Calculated properties

compound  symmetry  system  functional  remark  ΔE_sub [eV]
CuBeCsS₂  No. 67  gallium at the beryllium position, 1 in 8  r2SCAN+D3(BJ)  doubtful: it includes the strain energy of another functional's geometry  2.23
thortveitite-type scandium disilicate  -  rhenium at the scandium position, 1 in 8  r2SCAN  -  8.93